First-principles data

Formula & Case & Method & Remark & net number of Ir atoms deposited per unit area per cycle at 100 °C [atoms/nm²] \\
\hline
Ir(C$_{2}$H$_{4}$)$_{2}$(acac)/H$_{2}$O$_{2}$ thermal ALD process for Ir on Ir(111) & doses: 10 Pa for 2 s then 100 Pa for 10 s, with 5 s purges, acac: acetylacetonate & a mean-field microkinetic model on r²SCAN+rVV10//rev-vdW-DF2 (worse than guessing on published processes) & this model missed its lab check; the model has no sink for the precursor's carbon, so any that stays limits growth; no growth of Ir, with solid IrO2 favoured; that may be false, as this functional puts deposition too far uphill & 0.063 \\